DFT results

1. Zn at the coincidence interface of Rh(111) with Ta-terminated WC-type TaN(0001), one solute atom per 1.00 nm², matched at 16:13 surface cells, rotated by 13.9°, TaN strained by 1.5% and 1.5%: r²SCAN (remark: not checked against measurements; an idealized interface, with no sites tried inside the TaN; the host has moments that may be an artifact; the conductor would break within itself first) E_seg^FS, solute from a bulk substitutional site in Rh to the Rh fracture surface (negative = binding) -0.60 eV